Calculations on PbSi<sub>7</sub>C<sub>8</sub> [P3m1] with r²SCAN yield a hole eff. mass (directional harmonic avg.) of 0.639 m_e.
Calculations on Pb2SnS4 [Ama2] with rSCAN (remark: doubtful) yield a hole eff. mass (directional harmonic avg.) of 0.969 m_e.
Calculations on Ge<sub>3</sub>Si<sub>5</sub> [Amm2] (biaxial ε<sub>∥</sub> = -1%, (100) plane) with GGA-PBEsol (remark: doubtful: the gap is so narrow that the bands may be inverted) yield a hole eff. mass (directional harmonic avg.) of 0.176 m_e.
With r2SCAN+rVV10, we obtain for SnSi<sub>11</sub> [C2] (keeping the GeSi<sub>11</sub> lattice) a hole eff. mass (directional harmonic avg.) of 0.217 m_e.